Simulation summary

r²SCAN+rVV10 predicts that monoclinic NaBi3O8 (space group C2/m, no. 12) has a net magnetic moment of 0.0 μB/atom.
r²SCAN+rVV10 gives tetragonal Mg4Zn4Sn7As16 (space group P-4, no. 81) a net magnetic moment of 0.0 μB/atom.
optB86b-vdW predicts that tetragonal RbAl2SbTe2 (space group P-4m2, no. 115) has a net magnetic moment of 0.0 μB/atom.
r²SCAN gives monoclinic Hf2Zr2NbC4N (space group C2/m, no. 12) a net magnetic moment of 0.0 μB/atom.
r²SCAN gives orthorhombic LaCo4Zn (space group Cmmm, no. 65) a net magnetic moment of 0.0 μB/atom.
r²SCAN+U+rVV10 predicts that monoclinic Ba2VI6 (space group P21/c, no. 14) (remark: the magnetic order is undecided) has a net magnetic moment of 0.3 μB/atom.
r²SCAN+rVV10 predicts that tetragonal Na4W11Si18 (space group I4/mmm, no. 139) (remark: the magnetic order is undecided) has a net magnetic moment of 0.0 μB/atom.
r²SCAN predicts that monoclinic BiTaO4 (space group P2/c, no. 13) has a net magnetic moment of 0.0 μB/atom.
r²SCAN gives orthorhombic Hf3Zr2Nb3N8 (space group Cmme, no. 67) a net magnetic moment of 0.0 μB/atom.
r²SCAN predicts that cubic Sc3Sb5O12 (space group I-43m, no. 217) has a net magnetic moment of 0.0 μB/atom.
r²SCAN+rVV10 gives Ba13In14OSe12 (space group Cm) a net magnetic moment of 0.0 μB/atom.
r²SCAN gives tetragonal CuGaI4 (space group I-4, no. 82) a net magnetic moment of 0.0 μB/atom.